Calculated properties

| Compound | Space group | Case | Theory | Remark | Result | experiment |
|---|---|---|---|---|---|---|
| monoclinic potassium cyanide | Cc | (010) face, t_film = 6.5 Å | HSE12 | - | ionization energy 7.29 eV | - |
| tetragonal palladium oxide | - | neutral Li interstitial (Li_i), O-rich environment, 32 atoms per supercell | WC | doubtful: it includes the strain energy of another functional's geometry | energy of formation -0.69 eV | - |
| K3HfTa2O9 | P-3m1 | neutral C interstitial, 45-atom cell | DFT-HSE06 | doubtful: the average over energy may be far from the value at the Fermi level itself, and can even change the other way | density of states within about 0.4 eV of the Fermi energy 0.061 states/eV per atom | - |
| tetragonal Nb3MoNi2Cu2 | P4mm | - | SevenNet-l3i5 (machine-learned potential) | doubtful: it relaxed to a cell whose proportions differ from the given one's by over 8% | volume per atom 14.5 Å3/atom | - |
| tetragonal MnGa2 | P4/mmm | Mo substitutional on Mn (Mo_Mn), dopant: Mo, 25% | PBEsol+DMFT | - | largest long-lived d-shell local moment in the paramagnetic state 2.923 μB; largest instantaneous d-electron local moment 3.215 μB | - |
| rhombohedral Sc2InSe | R-3m | (11-20) face, t_film = 5.4 Å | DFT-HSE06 | - | workfunction 3.26 eV | - |
| cubic Cu2P | Fm-3m | (111) face, t_film = 9.4 Å | r2SCAN+D3(BJ) | - | calculated E_gap 0.00 eV | - |
| tetragonal La3Cu2BiO8 | P4mm | Au substitutional on Cu (Au_Cu) (site 1 of 2), 1-in-4 replacement | DFT-r2SCAN | - | density of states within about 0.4 eV of the Fermi energy 0.106 states/eV per atom; total magnetic moment per cell 0.395 μB; highest spin magnetic moment among all atomic sites 0.138 μB | - |
| TiNbAu | P4/nmm | (100) surface, 8.3 Å film | r2SCAN+SOC | - | workfunction 3.78 eV | - |
| rhombohedral Mg3ZnO4 | R3m | Ag substitutional on Mg (Ag_Mg) (site 2 of 6), dopant: Ag, 16.7% | PBEsol+SOC | - | total magnetic moment per cell 0.999 μB; highest spin magnetic moment among all atomic sites 0.372 μB; highest atom-resolved orbital moment mL in absolute value 0.030 μB | - |
| orthorhombic Hf4N | Cmmm | - | N12-SX | - | density of states within about 0.4 eV of the Fermi energy 0.305 states/eV per atom | - |
| monoclinic Y5HfP6 | C2/m | As substitutional on P (As_P) (site 1 of 2), 1-in-18 replacement | DFT-PBEsol | - | density of states within about 0.4 eV of the Fermi energy 0.193 states/eV per atom | - |
| hexagonal MgMoN2 | P63/mmc | vanadium substitutional on Mg, 1-in-8 replacement | GAM | - | total magnetic moment per cell 2.999 μB; highest spin magnetic moment among all atomic sites 2.378 μB | - |
| Mo2Sb3 | C2/m | (100) surface, 11.8 Å film | DFT-PBEsol | - | surface energy σ 0.73 J/m² | - |
| triclinic RaI4 | P-1 | - | DFT-PBEsol | - | average electron effective mass 0.47 m0 | - |
| monoclinic Mg3ScZr2 | C2/m | - | DFT-HSE06 | - | density of states within about 0.4 eV of the Fermi energy 0.722 states/eV per atom | - |
| Sc3BiS6 | P21/m | - | DFT-PBEsol | - | hole effective mass mh* harmonically averaged over directions 0.702 m0 | - |
| cubic TiV4W | F-43m | Cr substitutional on W (Cr_W), 1-in-4 replacement | BLYP | - | density of states within about 0.4 eV of the Fermi energy 1.368 states/eV per atom | - |
| Rb2CdPb | Cmcm | - | DFT-r2SCAN | doubtful: the gap is so narrow that the bands may be inverted | hole effective mass mh* harmonically averaged over directions 0.848 m0 | - |
| tetragonal Hf5AlPb2 | I4/mcm | - | DFT-PBEsol | - | compression modulus 118 GPa | - |
| Ba2FeTaO6 | Fm-3m | Mn substituting for Fe, 1 in 4 | DFT-HSE06 | not the ground state; doubtful | calculated maximum gap around the Fermi energy 1.001 eV | - |
| InSbSeTe2 | - | neutral vacant Se site (Va_Se) in a sheet, 35-atom simulation cell | DFT-HSE06 | - | calculated maximum gap around the Fermi energy 0.985 eV; calculated energy separation between the highest filled and lowest empty states 0.985 eV | - |
| trigonal TiPt4Se5Te5 | P3m1 | - | HSE06+D3(BJ) | - | density of states within about 0.4 eV of the Fermi energy 0.291 states/eV per atom; spin polarization near the Fermi level 10.64 %; highest spin magnetic moment among all atomic sites 0.116 μB | - |
| monoclinic Cd4FeOTe2Se2 | C2 | - | DFT-PBEsol | - | net spin moment 0.40 μ_B/atom | - |
| rhombohedral CdSnSeTe | R3m | atomically thin sheet, 1 monolayer | vdW-DF-C09 | doubtful: it includes the strain energy of another functional's geometry | ΔEf -0.08 eV atom⁻¹ | - |
| In6GaSn2 | C2/m | (001) surface, 10.1 Å film | DFT-HSE06 | doubtful | workfunction 3.79 eV | - |
| Zr6C5 | C2/m | (110) surface, 9.5 Å film | DFT-r2SCAN | - | calculated E_gap 0.00 eV | - |
| NdSF | P4/nmm | (100) surface, 5.8 Å film | DFT-HSE06 | - | calculated E_gap 2.52 eV | bulk NdSF (tetragonal, PbFCl type, P4/nmm): optical gap 2.6 eV (diffuse reflectance) |
| CaGeP2O8 | C2/c | Bi substituting for Ge, 1 in 4 | DFT-r2SCAN | - | calculated maximum gap around the Fermi energy 3.262 eV; calculated energy separation between the highest filled and lowest empty states 0.391 eV | - |
| orthorhombic TiAl2 | Pmmn | (100) face, t_film = 4.6 Å | r2SCAN+rVV10 | - | density of states within about 0.2 eV of the Fermi energy 1.061 states/eV per atom | - |
| orthorhombic Sr2Au3Ga | Pmm2 | - | HSE12s | - | volume per atom 25.8 Å3/atom | - |
| cubic PtBiSe | P213 | (001) face, t_film = 9.7 Å | DFT-r2SCAN | - | density of states within about 0.2 eV of the Fermi energy 0.397 states/eV per atom | - |